Computed values

CsNaThO3 (P21/m) by r2SCAN meta-GGA => 2p-projected electron count per O site in the occupied bands 4.9, barycentre of the filled part of the O 2p band referenced to the valence band edge Ev -1.14 eV
cubic Hg3KCs4F12 (#229) by r2SCAN meta-GGA => 5p-projected electron count per Cs site in the occupied bands 6.0, occupied Cs 5p band center relative to the Fermi level -6.18 eV, 3p-projected electron count per K site in the occupied bands 6.0, occupied K 3p band center relative to the Fermi level -10.89 eV, 5d-projected electron count per Hg site in the occupied bands 9.8, occupied Hg 5d band center relative to the Fermi level -4.64 eV
Ag9Ga2Sn (P4/mmm) by r2SCAN meta-GGA => 5s-projected electron count per Sn site in the occupied bands 1.7, occupied Sn 5s band center relative to the Fermi level -7.42 eV, 5p-projected electron count per Sn site in the occupied bands 3.1, occupied Sn 5p band center relative to the Fermi level -3.36 eV
monoclinic HgMgKCl5 (#15) by r²SCAN+rVV10 => 3p-projected electron count per K site in the occupied bands 6.0, barycentre of the filled part of the K 3p band referenced to the valence band edge Ev -11.42 eV, 5d-projected electron count per Hg site in the occupied bands 10, barycentre of the filled part of the Hg 5d band referenced to the valence band edge Ev -5.18 eV, 3p-projected electron count per Cl site in the occupied bands 5.7, barycentre of the filled part of the Cl 3p band referenced to the valence band edge Ev -1.45 eV